Calculated properties

formula & symmetry & system & theory & result \\
\hline
NbWMoSi$_{6}$ & Fmm2 & - & GGA-PBEsol & longest Si–neighbour distance in the first coordination sphere 2.652 Å \\
CoPtSi$_{2}$ & P2$_{1}$ & +1.5% biaxial strain in the (010) plane & GGA-PBEsol & longest Si–neighbour distance in the first coordination sphere 3.122 Å; out-of-plane strain normal to (010) -1.903 % \\
Pt$_{3}$Ni$_{2}$Ge$_{2}$Si$_{3}$ & Cmmm & at 4 GPa & PBE+D3(BJ) & longest Si–neighbour distance in the first coordination sphere 2.683 Å; ΔV/V -2.847 % \\
Ti$_{2}$TaNbSi$_{8}$ & Cm & -1% uniaxial strain along [001] & GGA-PBEsol & longest Si–neighbour distance in the first coordination sphere 2.756 Å; avg. transverse strain ε$_{T}$ 0.223 % \\
LuScSi$_{2}$O$_{7}$ & C2 & -3% biaxial strain in the (001) plane & GGA-PBEsol & longest Si–neighbour distance in the first coordination sphere 1.640 Å; out-of-plane strain normal to (001) 3.173 % \\
forsterite (magnesium orthosilicate) & Pnma & -0.8% uniaxial strain along [100] & r²SCAN & longest Si–neighbour distance in the first coordination sphere 1.657 Å; avg. transverse strain ε$_{T}$ 0.166 % \\
SnGe$_{2}$SiO$_{8}$ & Pm & -1.5% uniaxial strain along [010] & GGA-PBEsol & longest Si–neighbour distance in the first coordination sphere 1.846 Å; avg. transverse strain ε$_{T}$ 0.511 % \\
SiGe & C2/c & at 0.5 GPa & r²SCAN & longest Si–neighbour distance in the first coordination sphere 2.397 Å; ΔV/V -0.582 % \\
TiMoSi$_{4}$ & Amm2 & +0.8% uniaxial strain along [100] & GGA-PBEsol & longest Si–neighbour distance in the first coordination sphere 2.770 Å; avg. transverse strain ε$_{T}$ -0.410 % \\
TiSi2O6 & C2 & -0.8% biaxial strain in the (001) plane & GGA-PBEsol & longest Si–neighbour distance in the first coordination sphere 1.630 Å; out-of-plane strain normal to (001) 0.023 % \\
In$_{2}$GeSiO$_{7}$ & Cm & -2% biaxial strain in the (001) plane & GGA-PBEsol & longest Si–neighbour distance in the first coordination sphere 1.658 Å; out-of-plane strain normal to (001) 2.045 % \\
Ni$_{2}$GeSi & Pmc2$_{1}$ & - & LDA & longest Si–neighbour distance in the first coordination sphere 2.736 Å \\
NbTi$_{3}$Si$_{4}$ & Pmmm & +1.2% biaxial strain in the (001) plane & GGA-PBEsol & longest Si–neighbour distance in the first coordination sphere 2.899 Å; out-of-plane strain normal to (001) -1.216 % \\
Si$_{7}$C$_{6}$Ge & Cm & at 8 GPa & r²SCAN & longest Si–neighbour distance in the first coordination sphere 2.280 Å; ΔV/V -5.611 % \\
YRe$_{2}$SiC & Cmcm & +1.5% uniaxial strain along [001] & r²SCAN & longest Si–neighbour distance in the first coordination sphere 2.495 Å; avg. transverse strain ε$_{T}$ -0.504 % \\
GeSi$_{5}$ & Pmma & - & r²SCAN & longest Si–neighbour distance in the first coordination sphere 2.398 Å \\
Pb$_{2}$GeSi$_{5}$ & Cm & -3% uniaxial strain along [010] & r²SCAN & longest Si–neighbour distance in the first coordination sphere 2.611 Å; avg. transverse strain ε$_{T}$ 0.709 % \\
orthorhombic tridymite (silica) & C222$_{1}$ & +2% uniaxial strain along [010] & GGA-PBE & longest Si–neighbour distance in the first coordination sphere 1.627 Å; avg. transverse strain ε$_{T}$ -0.413 % \\
PtPdSi$_{2}$ & Pmn2$_{1}$ & -2% biaxial strain in the (001) plane & GGA-PBE & longest Si–neighbour distance in the first coordination sphere 2.789 Å; out-of-plane strain normal to (001) 2.187 % \\
Ti3PtSi4 & Pm & +2% biaxial strain in the (001) plane & GGA-PBEsol & longest Si–neighbour distance in the first coordination sphere 2.749 Å; out-of-plane strain normal to (001) -2.687 % \\
ZrPdSi2 & Pmn21 & -1% uniaxial strain along [001] & GGA-PBEsol & longest Si–neighbour distance in the first coordination sphere 2.909 Å; avg. transverse strain ε$_{T}$ 0.280 % \\
Si$_{4}$C$_{3}$Ge & Cm & +2% uniaxial strain along [001] & GGA-PBEsol & longest Si–neighbour distance in the first coordination sphere 2.047 Å; avg. transverse strain ε$_{T}$ -0.598 % \\
Si$_{8}$C$_{5}$Ge$_{3}$ & Pm & at 10 GPa & r²SCAN & longest Si–neighbour distance in the first coordination sphere 1.930 Å; ΔV/V -6.314 % \\
CoPt$_{2}$RuSi$_{4}$ & Pm & at 4.5 GPa & r²SCAN & longest Si–neighbour distance in the first coordination sphere 2.845 Å; ΔV/V -2.083 % \\